r²SCAN+U gives Fe₂AgOF₅ in Imm2, No. 44 a calculated least direct gap of 2.28 eV.

HSE06 gives CsPb in C2/c a calculated least direct gap of 1.16 eV.

HSE06 predicts that NaAs₂O₃Cl in R3m, No. 160 has a calculated least direct gap of 5.53 eV.

HSE06 predicts that strontium calcium bromide (SrCa₂Br₆) in Pbcn, No. 60 has a calculated least direct gap of 5.89 eV.

HSE06 predicts that cubic GaKRb₂F₆ has a calculated least direct gap of 8.29 eV, a density of 3.74 g/cm³ and an energy above competing phases of -13 meV/atom.

HSE06 predicts that Ge₂Si₇Cl in R3̄m, No. 166 has a calculated least direct gap of 1.91 eV.

r²SCAN gives NaTaO₅Te in C2/m, No. 12 a calculated least direct gap of 3.26 eV.

HSEsol gives Cs2AgTaS4 in Fddd a calculated least direct gap of 3.62 eV, a calculated band gap with spin-orbit coupling of 3.44 eV, a density of 4.43 g/cm³ and an energy above competing phases of -15 meV/atom.